- m-zirconium oxide, N incorporated on the O sublattice neighboring Nb incorporated on the Zr sublattice (N_O–Nb_Zr), charge +1, spin 1/2, on the O site with 3 Zr at a mean 2.09 Å, about C1 symmetry, nucleus: O with 1 Nb at 1.91 Å and 2 Zr at 2.18 to 2.26 Å, 2.66 Å from the atom with the most spin: PBEsol on HSE06 geometries (remark: this charge is never the stable one) isotropic hyperfine parameter a for ¹⁷O -11.3 MHz, A_dip(¹⁷O) (A∥ = A_iso + 2A_dip) -12.8 MHz, local spin population from Voronoi analysis 0.082 electrons